DFT results

Task: estimate the RPBE against the same structure relaxed again result for Ni<sub>3</sub>Ga<sub>7</sub> (Im-3m) (compare: structure).
Answer: energy in RPBE above the lower structure in its try's report -3 meV per atom

Q: What does RPBE against the same structure relaxed again give for PrPdZn (P-62m) (compare: structure)?
A: The energy in RPBE above the lower structure in its try's report is 5 meV per atom.